Calculated properties

(101̄1) Fe₃Ga₂ surface (space group R3̄m) by r2SCAN meta-GGA → specific surface energy 1.63 J/m2